Simulation summary

One CH4 molecule in SiO2 in non-crystalline form (at one cell's bottleneck, in a ring of 7 Si and 7 O atoms, centred 2.26 Å from the nearest atom of the undisturbed glass, closest contact H to O 2.13 Å) was studied in rev-vdW-DF2 on r2SCAN+rVV10 geometries (remark: not checked against measurements; a learned potential made the glass), where its bottleneck energy of the easiest permeation path through the glass, relative to the permeant in vacuum equals 1.53 eV and its diffusion barrier (highest point on the lowest-barrier path through the glass, relative to the lowest-energy site) equals 1.73 eV. Within r2SCAN+rVV10, one H2O molecule in borophosphosilicate glass with a 3:2:14 molar ratio of boron to phosphorus to silicon (model composition Si28B6P4O75) (at one cell's bottleneck, in a ring of 8 Si, 2 B, 1 P and 11 O atoms, centred 2.04 Å from the nearest atom of the undisturbed glass, closest contact H to O 1.58 Å) (remark: not checked against measurements; the glass is a bond-switching model; a lower path may be missing) is found to have a bottleneck energy of the easiest permeation path through the glass, relative to the permeant in vacuum of 0.16 eV, a diffusion barrier (highest point on the lowest-barrier path through the glass, relative to the lowest-energy site) of 0.85 eV and a zero-point energy correction to the permeation barrier of 0.12 eV. One Ne atom in amorphous SiBCN containing 8 atomic percent hydrogen (modeled as Si28B24N54C8H10) was studied in PBE0-D3(BJ) on r2SCAN+rVV10 geometries (remark: not checked against measurements; the glass is a bond-switching model; in some cells the top is approximate, as no saddle converged), where its activation energy for permeation, from the gas phase to the top of the easiest path through the glass (median of 5 cells) equals 0.48 eV and its median percolation barrier for diffusion through 5 glass cells, each measured from its deepest site equals 0.55 eV. Within rev-vdW-DF2 on r2SCAN+rVV10 geometries, one Ne atom in a-SiO2 with OH:Si = 1:6 (Si36O75H6 cell) (remark: not checked against measurements; the glass is a bond-switching model; in some cells the top is approximate, as no saddle converged) is found to have an activation energy for permeation, from the gas phase to the top of the easiest path through the glass (median of 5 cells) of 0.48 eV and a median percolation barrier for diffusion through 5 glass cells, each measured from its deepest site of 0.59 eV.